* CuHg₂AlTe₄ (space group Pmn2₁), -3% uniaxial strain along [100], other dimensions held: r2SCAN onset energy of strong light absorption (abs. coeff. 10/μm) 1.884 eV, reflectivity R(λ = 589 nm) 38.24 %, n at 589 nm 3.967, imaginary part of the refractive index at 589 nm 1.011, n at 193 nm 1.557, imaginary part of the refractive index at 193 nm 2.069